compound; symmetry; system; theory; remark; energy of formation [eV]
trigonal Cd3 S1 Se2; P-3m1; neutral S vacancy (VS), 24-atom cell, chemical potentials of the pure elements; PBE; doubtful: it includes the strain energy of another functional's geometry; 1.8
trigonal Mo1 S1 Se3 W1; P3m1; neutral Mo vacancy (VMo), 24-atom cell, chemical potentials of the pure elements; PBE; doubtful: it includes the strain energy of another functional's geometry; 5.5
triclinic Al5 As3 P1 Sb1; P1; neutral As vacancy (VAs) (site 1 of 3), 30-atom cell, chemical potentials of the pure elements; PBE; doubtful: it includes the strain energy of another functional's geometry; 3.6
MgZnO2; R-3m; neutral Zn vacancy, under -1.5% of biaxial strain in the (0001) plane ({111} on the underlying cubic axes), 28-atom cell, from the pure elements; r²SCAN+D4; doubtful: it includes the strain energy of another functional's geometry; 5.6
rhombohedral In1 Na1 O2; R-3m; neutral Na vacancy (VNa), 28-atom cell, chemical potentials of the pure elements; MACE-MPA-0 (machine-learned potential); -; 3.1
triclinic Al5 As2 Ga2 In1 P6; P1; neutral Cu interstitial defect (Cu_i), 32-atom cell, chemical potentials of the pure elements; r2SCAN; -; 2.1
triclinic RuP4; -; neutral P vacancy (VP) (site 2 of 6), in the phosphorus-rich limit, using a cell of 30 atoms; PET-OMat-S (machine-learned potential); -; 2.8
orthorhombic Si8 Ti3 Zr1; Amm2; neutral Si vacancy (VSi) (next to 4 Si and 4 Ti), 36-atom cell, chemical potentials of the pure elements; PBEsol; -; 1.5
C11b WSi2; -; neutral antisite Si on the W sublattice (SiW), in the silicon-rich limit, using a cell of 27 atoms; LDA; -; 3.4
monoclinic Bi1 Br1 Cd1 O2; P21/m; neutral native Cd interstitial (Cd_i), 30-atom cell, chemical potentials of the pure elements; r2SCAN; doubtful: it includes the strain energy of another functional's geometry; 2.3
monoclinic C8 Nb1 Ta7; C2/m; neutral C vacancy (VC) (site 3 of 4), 32-atom cell, chemical potentials of the pure elements; PET-OMAD-S (machine-learned potential); -; 0.5
KBiF6; Ia-3; neutral Bi vacancy, 32-atom cell, from the pure elements; PET-OMat-S (machine-learned potential); -; 14.5
ZnAl6SiN8; Pm; neutral Al vacancy (site 1 of 4), 32-atom cell, from the pure elements; r2SCAN; doubtful: it includes the strain energy of another functional's geometry; 9.1
trigonal C2 Si1 Ti1; P3m1; neutral antisite C on the Si sublattice (CSi) (site 2 of 4), 48-atom cell, chemical potentials of the pure elements; PBE+D2; doubtful: it includes the strain energy of another functional's geometry; 4.4
As1 Cl1 In1 Lu1; -; neutral Cl vacancy (VCl) in a sheet, 36-atom cell, chemical potentials of the pure elements; PBEsol; -; 4.3
WSiC2; P63mc; neutral W vacancy, 32-atom cell, from the pure elements; PET-OMat-S (machine-learned potential); -; 2.4
hexagonal Ge2 Ir3 La1; P6/mmm; neutral La vacancy (VLa), 36-atom cell, chemical potentials of the pure elements; PBEsol; -; 4.7
monoclinic Cd1 Hg1 S5 Zn3; Cm; neutral Zn vacancy (VZn) (site 1 of 3), 30-atom cell, chemical potentials of the pure elements; PBEsol; -; 3.9
orthorhombic S1 Se1 Te4 Y4; Imm2; neutral antisite Se on the Te sublattice (SeTe) (5-fold site), 30-atom cell, chemical potentials of the pure elements; r2SCAN; -; -0.5
ε-HfH2; I4/mmm; neutral Hf interstitial, 24-atom cell, H-rich; optB88-vdW; doubtful: it includes the strain energy of another functional's geometry; 11.0
cubic Au1 Be1; P213; neutral B interstitial defect (B_i), in the beryllium-rich limit, using a cell of 32 atoms; r2SCAN; doubtful; 1.8
cubic Cd1 Cl3 K1; Pm-3m; neutral Cd vacancy (VCd), 40-atom cell, chemical potentials of the pure elements; TPSS; doubtful: it includes the strain energy of another functional's geometry; 4.5
rhombohedral Ge1 Si3; R-3m; neutral Ge vacancy (VGe), in the silicon-rich limit, using a cell of 32 atoms; r²SCAN+D3(BJ); doubtful: it includes the strain energy of another functional's geometry; 3.7
tetragonal Mg2 O3 Zn1; I4/mmm; neutral antisite Mg on the Zn sublattice (MgZn), +0.75% biaxial (001) strain, 30-atom supercell, elemental reference states; AM05; doubtful: it includes the strain energy of another functional's geometry; -2.8